DFT results

Formula & Space group & System & Theory & Remark & Volume [Å³ per atom] \\
\hline
trigonal Ga₂NP & P3m1 & (0001) in-plane biaxial strain of +2% & GGA-PBE & - & 16.7 \\
orthorhombic ordered AlP₀.₈Sb₀.₂ & Imm2 & - & GFN1-xTB (tight binding) & - & 22.0 \\
hexagonal Ga₃N₂Sb & P6₃mc & - & SevenNet-l3i5 (machine-learned potential) & - & 16.2 \\
trigonal TaSi₅C₆ & P3m1 & - & GFN1-xTB (tight binding) & - & 11.7 \\
tetragonal VHfO₄ & I4̄m2 & (001) in-plane biaxial strain of -1% & PET-OMat-S (machine-learned potential) & - & 12.7 \\
tetragonal BAlN₂ & P4̄m2 & (001) in-plane biaxial strain of -1.5% & GGA-PBEsol & - & 7.9 \\
monoclinic ordered W₀.₇₅Mo₀.₂₅TiSi₂ & Pm & - & GGA-PBEsol & - & 14.2 \\
rhombohedral Pb₂Pt₂YGd & R3m & - & GGA-PBEsol & - & 24.8 \\
TiMoN2 & P4/mmm & - & PET-OMAD-S (machine-learned potential) & - & 9.6 \\
orthorhombic In₂CuAg & Pmm2 & 4 GPa & DFT-LDA & - & 17.4 \\
zincblende gallium(III) antimonide & F4̄3m & - & r2SCAN meta-GGA & - & 28.8 \\
CoPt2Ni & Cmmm & -0.75% biaxial strain in the (100) plane & PET-OMat-S (machine-learned potential) & not the ground state & 13.2 \\